α-cristobalite SiO2(101) with 4.9 single silanols per nm², etch step (*NH)SiF2(CH3) + HCl(g) → *NH2 + SiClF2(CH3)(g) (HCl breaking the last Si-N back bond), 1.63 nm² cell; r2SCAN+rVV10 (remark: the saddle covers only a later part of the step; charges from the smooth valence density); Bader charge of the reacting N atom at the transition state -1.71 e; Bader charge of the reacting Si atom at the transition state 3.02 e; Bader charge of the reacting Cl atom at the transition state -0.76 e; Bader charge of the reacting H atom at the transition state 0.48 e